DFT results

crystal; space group; theory; remark; formation energy from the elements [eV atom⁻¹]
Y2InGaO6; P-6m2; SCAN; doubtful: it includes the strain energy of another functional's geometry; -2.96
Ag1 Bi1 O2; R-3m, No. 166; SevenNet-l3i5+D3(BJ) (machine-learned potential); -; -0.77